Simulation summary

- InGaSe2 (space group P-3m1), two-dimensional (2D) nanosheet, number of layers: 4: PBEsol+D3(BJ) EA 4.54 eV
- Mo3Se5Te (space group Cm), two-dimensional (2D) nanosheet, 1 monolayer: r²SCAN (remark: doubtful) EA 3.75 eV